First-principles data

NiAl2 (C2/m), (100) surface plane, 12.6 Å thick layer by LDA (remark: doubtful: it includes the strain energy of another functional's geometry) -> γ_surf 1.81 J/m2
Ag4GeCS6 (Cm) by SevenNet-0 (machine-learned potential) -> atomic volume 24.1 Å3/atom
zirconium(IV) oxide, (010)-oriented film, approximately 8 Å thick by PBE -> ionization potential 3.70 eV
SnCd2F6 (I4/mmm), (100) surface, 5.9 Å film by optB88-vdW -> ionization potential 6.14 eV